{"formula": "amorphous InGaZnO4 (cooled at 270 K/ps)", "case": "O atom (bonded to 2 In, 1 Ga and 1 Zn; 3.14 Å from the defect) at interstitial H (charge -1; as a hydroxyl; nearest metals Ga at 2.5 Å, Ga at 2.6 Å, Zn at 2.6 Å, Ga at 2.8 Å and Zn at 2.9 Å)", "xc": "HSE06 on r²SCAN geometries", "remark": "such values missed their lab check; a learned potential made the glass; it may ionize in a larger cell; metals trap two of the electrons, and in HSE06 such forms are almost never as stable as charge +1", "nuclear quadrupole coupling constant C_Q of ¹⁷O [MHz]": -2.90}
{"formula": "In-Ga-O in the amorphous phase (In:Ga at. ratio 3:1)", "case": "O atom (bonded to 4 In; 3.60 Å from the defect) at interstitial H (charge +1; as a hydroxyl; nearest metals Ga at 2.5 Å, In at 2.7 Å, Ga at 2.9 Å, Ga at 3.2 Å and In at 3.2 Å)", "xc": "HSE06 on r²SCAN geometries", "remark": "such values missed their lab check; a learned potential made the glass", "nuclear quadrupole coupling constant C_Q of ¹⁷O [MHz]": 3.02}